Simulation summary

Crystal & Case & Method & Remark & Initial-state Ga 1s binding-energy shift (relative to its element's mean in the defect-free film) [eV] & Initial-state Ga 1s binding-energy shift (relative to the same atom without the defect) [eV] \\
\hline
amorphous phase of In-Ga-Zn-O with 1:4:1 cation stoichiometry & Ga atom (bonded to 4 O; 3.99 Å from the defect) at an O vacancy (charge 0; the missing O was bonded to 1 In, 1 Ga and 1 Zn; nearest metals Ga at 1.5 Å, In at 1.6 Å, Zn at 2.2 Å, Ga at 3.3 Å and Ga at 3.6 Å) & r2SCAN & not checked against measurements; a learned potential made the glass; with the core hole its sign may differ & 0.07 & 0.03 \\
amorphous gallium-zinc oxide (5:1 Ga:Zn) & Ga atom (bonded to 4 O; 3.06 Å from the defect) at interstitial H (charge -1; as H on metal; nearest metals Zn at 1.6 Å, Ga at 1.7 Å, Ga at 3.0 Å, Ga at 3.1 Å and Ga at 3.6 Å) & r2SCAN & not checked against measurements; a learned potential made the glass; usually not the lowest form at this charge; without the cell's charged background, about 0.2 eV higher per unit of positive charge; with the core hole its sign may differ & 0.12 & -0.09 \\
amorphous In-Ga oxide (In:Ga = 1:5) & Ga atom (bonded to 5 O; 3.37 Å from the defect) at an O vacancy holding one H (charge -1; as H on metal; the missing O was bonded to 1 In and 2 Ga; nearest metals Ga at 1.7 Å, In at 1.9 Å, Ga at 2.1 Å, Ga at 3.1 Å and Ga at 3.6 Å) & r2SCAN & not checked against measurements; a learned potential made the glass; metals trap two of the electrons, and in HSE06 such forms are almost never as stable as charge +1; without the cell's charged background, about 0.2 eV higher per unit of positive charge; with the core hole its sign may differ & -0.01 & 0.09 \\
amorphous gallium-zinc oxide (1:1 Ga:Zn) & Ga atom (neighbours O at 1.85, 1.92 and 1.96 Å; H at 1.54 Å; nearest metal Ga at 2.91 Å; 1.54 Å from the defect) at interstitial H (charge -1; as H on metal; nearest metals Ga at 1.5 Å, Zn at 2.8 Å, Zn at 2.9 Å, Ga at 3.1 Å and Ga at 3.2 Å) & r2SCAN & not checked against measurements; a learned potential made the glass; usually not the lowest form at this charge; without the cell's charged background, about 0.2 eV higher per unit of positive charge; with the core hole its sign may differ & -0.33 & -0.56 \\
amorphous form of Ga$_{2}$O$_{3}$ & Ga atom (bonded to 4 O; 3.36 Å from the defect) at an O vacancy holding one H (charge +1; as H on metal; the missing O was bonded to 3 Ga; nearest metals Ga at 1.9 Å, Ga at 1.9 Å, Ga at 2.2 Å, Ga at 3.2 Å and Ga at 3.4 Å) & r2SCAN & not checked against measurements; a learned potential made the glass; without the cell's charged background, about 0.2 eV higher per unit of positive charge; with the core hole its sign may differ & 0.44 & 0.28 \\
amorphous indium-gallium oxide (1:2 In:Ga) & Ga atom (bonded to 5 O; 3.42 Å from the defect) at an O vacancy holding two H (charge 0; as two H on metals; the missing O was bonded to 3 Ga; nearest metals Ga at 1.9 Å, Ga at 2.3 Å, Ga at 2.7 Å, Ga at 3.0 Å and Ga at 3.3 Å) & r2SCAN & not checked against measurements; a learned potential made the glass; includes a lasting rearrangement of the glass; with the core hole its sign may differ & -0.02 & -0.12 \\
amorphous In-Ga-Zn oxide (In:Ga:Zn = 1:2:1) & Ga atom (bonded to 4 O; 2.95 Å from the defect) at an O vacancy holding two H (charge +2; as one H on metal and a hydroxyl; the missing O was bonded to 2 Ga and 1 Zn; nearest metals Ga at 1.6 Å, Zn at 2.7 Å, Ga at 2.8 Å, Ga at 2.8 Å and Ga at 3.1 Å) & r2SCAN & not checked against measurements; a learned potential made the glass; without the cell's charged background, about 0.2 eV higher per unit of positive charge; with the core hole its sign may differ & -0.05 & 0.14 \\